Simulation summary

According to r²SCAN, Y₂ZrO₄S [R3̄m, No. 166] has an atomic volume of 14 Å^3/atom.
At the r²SCAN level, half-Heusler ScNiSb [F4̄3m, No. 216] shows an atomic volume of 19 Å^3/atom.
According to r²SCAN+rVV10, CsK2As [Fm-3m] has an atomic volume of 34 Å^3/atom.
According to PBE, ErNi2Ge2 [I4/mmm] has an atomic volume of 16 Å^3/atom.
According to r²SCAN+rVV10, Cs2La3YCl14 [Cmcm] has an atomic volume of 29 Å^3/atom.
At the HSE06 level, Rb₂LiAlF₆ [Fm3̄m, No. 225] shows an atomic volume of 14 Å^3/atom.
According to r²SCAN+rVV10, Cu₂Hg(CN)₄ [Pm, No. 6] has an atomic volume of 16 Å^3/atom.
At the r²SCAN+U level, MnFeOF₃ [P1̄, No. 2] shows an atomic volume of 11 Å^3/atom.
At the r²SCAN+rVV10 level, GaOCl (gallium oxychloride) [Cmcm, No. 63] shows an atomic volume of 17 Å^3/atom.
At the r²SCAN level, RbLuF₄ [P4/mmm, No. 123] shows an atomic volume of 16 Å^3/atom.
At the r²SCAN level, Hf3Ti2Ga4 [P63/mcm] shows an atomic volume of 18 Å^3/atom.
According to r²SCAN+D4, PCl4 [P21] has an atomic volume of 27 Å^3/atom.